First-principles data

| Crystal | Symmetry | Method | Result |
|---|---|---|---|
| trigonal ordered Rb$_{1.5}$K$_{0.5}$TlH$_3$ | P$\bar{3}$m1 | r2SCAN + SOC | valence spin splitting 0.00 meV; valence spin splitting coefficient α 0.00 eV Å; conduction spin splitting 0.00 meV; conduction spin splitting coefficient α 0.00 eV Å |
| cubic Li1 Lu1 Ni1 Sn1 | F$\bar{4}$3m | r2SCAN + SOC | valence spin splitting 40 meV; conduction spin splitting 0.00 meV |